Computed values

## PbCdSSe(11-20) (space group R3m, rhombohedral), 6.3 Å slab
PBE results
theoretical band gap: 1.7 eV

## LaRu2P2(101) (space group I4/mmm, tetragonal), 11.4 Å slab
PBEsol results
work function: 4.7 eV